According to HSE06, tellurium on the aluminum site in tetragonal Al₂TeSe₂ (I4₁md, tetragonal) has a (−/3−) level relative to the valence band maximum of 2.03 eV and a (−/3−) level's depth below the conduction band minimum of 1.26 eV.
At the r2SCAN with HSE06 band edges level, the gallium vacancy in tetragonal BiGa₂S₄ (P4/nnc, tetragonal) (4d site at (0.25, 0.75, 0)) (remark: further charges may be stable) shows a (3+/+) level relative to the valence band maximum of 0.54 eV, a (3+/+) level's depth below the conduction band minimum of 2.76 eV, a (+/−) level relative to the valence band maximum of 0.86 eV, a (+/−) level's depth below the conduction band minimum of 2.44 eV, a (−/3−) level relative to the valence band maximum of 1.52 eV and a (−/3−) level's depth below the conduction band minimum of 1.78 eV.
According to PBE0, the vacancy–tantalum complex (V_O–Ta_Hf) in monoclinic ordered Hf₀.₅Zr₀.₅O₂ (Pc, monoclinic) (ordered alloy) has a (3+/+) level relative to the valence band maximum of 3.94 eV, a (+/0) level relative to the valence band maximum of 4.91 eV, a (0/−) level relative to the valence band maximum of 5.22 eV, a (−/2−) level relative to the valence band maximum of 5.26 eV and a (2−/3−) level relative to the valence band maximum of 5.42 eV.
According to r2SCAN, the hydrogen–cadmium complex (Hᵢ–Cd_Ga) in zinc blende GaP (F4̄3m, cubic) has a (0/2−) level relative to the valence band maximum of 1.66 eV.
At the r2SCAN with HSE06 band edges level, the aluminum vacancy in orthorhombic Zn₂AlO₂N (Cmc2₁, orthorhombic) (remark: further charges may be stable) shows a (+/−) level relative to the valence band maximum of 1.79 eV, a (+/−) level's depth below the conduction band minimum of 1.52 eV, a (−/2−) level relative to the valence band maximum of 3.03 eV and a (−/2−) level's depth below the conduction band minimum of 0.28 eV.
At the r2SCAN+rVV10 with HSE06 band edges level, selenium on the antimony site in orthorhombic SbAsSe₃ (Pnma, orthorhombic) shows a (+/−) level relative to the valence band maximum of 0.42 eV and a (+/−) level's depth below the conduction band minimum of 0.52 eV.
At the r2SCAN with HSE06 band edges level, oxygen-site chlorine in tetragonal K₂SrP₄O₁₂ (I4̄, tetragonal) (8g site at (0.11, 0.69, 0.04)) shows a (+/−) level relative to the valence band maximum of 4.39 eV and a (+/−) level's depth below the conduction band minimum of 3.25 eV.
According to HSE06, scandium-site magnesium in monoclinic YSc₅N₆ (C2/m, monoclinic) (4g site at (0, 0.33, 0)) has a (0/−) level relative to the valence band maximum of 0.00 eV and a (0/−) level's depth below the conduction band minimum of 0.95 eV.
At the HSE06 level, silver-site dysprosium in tetragonal Ag₂MgSiS₄ (I4̄, tetragonal) (2c site (0, 0.5, 0.25)) (remark: further charges may be stable; 4f levels left out) shows a (2+/+) level relative to the valence band maximum of 1.91 eV, a (2+/+) level's depth below the conduction band minimum of 1.02 eV, a (+/0) level relative to the valence band maximum of 2.65 eV and a (+/0) level's depth below the conduction band minimum of 0.28 eV.
At the DD-RSH-CAM level, sodium-site magnesium in orthorhombic Na₂PdO₂ (Immm, orthorhombic) (remark: further charges may be stable) shows a (+/0) level relative to the valence band maximum of 3.27 eV and a (+/0) level's depth below the conduction band minimum of 1.59 eV.
According to HSE06, hydrogen at an interstitial site in hexagonal CaAgP (P6̄2m, hexagonal) has a (+/0) level relative to the valence band maximum of 0.15 eV and a (+/0) level's depth below the conduction band minimum of 0.00 eV.
At the r2SCAN with HSE06 band edges level, the nitrogen vacancy in tetragonal ZnAl₂GeN₄ (I4̄2m, tetragonal) shows a (0/−) level relative to the valence band maximum of 3.95 eV and a (0/−) level's depth below the conduction band minimum of 0.28 eV.